Formula; System; Method; Remark; Length of the C–H bond [Å]; Bond length d(C-C) [Å]; Perpendicular height above the outermost heavy atom of the adsorbate-free substrate [Å]
amorphous SiO2 after drying, with 1.4 free OH/nm² and exposed, strained Si centers; "C atom (bonded to 3 H and C; one of 3 alike) of intact adsorbed NEt3, adsorption density 0.69 nm⁻²"; r2SCAN+rVV10; "one small patch, and a learned potential made the glass; the surface is metastable, as it has a lower form"; 1.09; 1.52; -0.2